Computed values

Q: What does r2SCAN meta-GGA give for Ta2GaC MAX phase [P63/mmc]?
A: The ΔE_f is -0.57 eV per atom.

Task: estimate the DFT-LDA result for magnesium tantalum nitride (MgTa₂N₃) [P6₃/mcm, no. 193].
Answer: ΔE_f -1.58 eV per atom

Task: estimate the r2SCAN meta-GGA result for cobalt iridium silicide (CoIr₁₆Si₁₅) [Cm, no. 8].
Answer: ΔE_f -0.65 eV per atom

Task: estimate the DFT (PBEsol) result for titanium tin antimonide (TiSnSb) [Fddd, no. 70].
Answer: ΔE_f -0.40 eV per atom

Q: What does r2SCAN meta-GGA give for Pd [Im-3m] (no spin)?
A: The ΔE_f is 0.05 eV per atom.

Task: estimate the r²SCAN+rVV10 result for AgAlTeSe [Cc, no. 9].
Answer: ΔE_f -0.54 eV per atom

Q: What does r²SCAN+U give for spinel cobalt orthogermanate?
A: The ΔE_f is -1.59 eV per atom.

Q: What does r²SCAN+rVV10 give for indium hafnium iodide (In₂HfI₆) [R3̄, no. 148]?
A: The ΔE_f is -0.81 eV per atom.

Task: estimate the HSE06 hybrid DFT result for Cu₂GeTe₂S [Imm2, no. 44].
Answer: ΔE_f -0.21 eV per atom

Q: What does r2SCAN meta-GGA give for Ba2Ti3O8 [C2/m]?
A: The ΔE_f is -3.32 eV per atom.

Task: estimate the r²SCAN+rVV10 result for LaSi₂P₆ [Cmc2₁, no. 36].
Answer: ΔE_f -0.57 eV per atom

Task: estimate the r2SCAN meta-GGA result for yttrium nickel arsenide (Y₂Ni₁₂As₇) [P6̄, no. 174].
Answer: ΔE_f -0.55 eV per atom

Q: What does r2SCAN meta-GGA give for lithium zinc hafnium nitride (LiZn₄Hf₄N₈) [P3m1, no. 156] (non-spin-polarized)?
A: The ΔE_f is -1.07 eV per atom.

Task: estimate the r²SCAN+rVV10 result for cristobalite-type boron arsenate [I4̄, no. 82].
Answer: ΔE_f -1.86 eV per atom

Q: What does HSE06 hybrid DFT give for double perovskite Sr₂ZnMoO₆ [I4/m, no. 87]?
A: The ΔE_f is -2.38 eV per atom.

Task: estimate the r2SCAN meta-GGA result for indium gallium aluminum oxide (InGaAl₂O₆) [Pna2₁, no. 33].
Answer: ΔE_f -2.60 eV per atom

Task: estimate the r2SCAN meta-GGA result for Ba₂GeN [P2₁/c, no. 14].
Answer: ΔE_f -0.66 eV per atom

Task: estimate the r²SCAN+rVV10 result for scandium nitride (Sc₄N) [C2/c, no. 15].
Answer: ΔE_f -0.81 eV per atom

Task: estimate the r²SCAN+rVV10 result for LiAgI2 [I-42d].
Answer: ΔE_f -0.80 eV per atom

Q: What does r2SCAN meta-GGA give for Cu₄Te₃Se [Pmm2, no. 25]?
A: The ΔE_f is -0.10 eV per atom.

Q: What does r2SCAN meta-GGA give for ruthenium aluminum germanide (Ru₃Al₂Ge) [P3̄m1, no. 164]?
A: The ΔE_f is -0.60 eV per atom.

Q: What does r2SCAN meta-GGA give for barium copper oxide (Ba₃Cu₂O₆) [I4/mmm, no. 139]?
A: The ΔE_f is -1.88 eV per atom.

Q: What does r2SCAN meta-GGA give for Sc₃SbO₆ [R3̄, no. 148]?
A: The ΔE_f is -3.02 eV per atom.

Task: estimate the r2SCAN meta-GGA result for intermetallic CeRhGa [Pnma, no. 62].
Answer: ΔE_f -0.87 eV per atom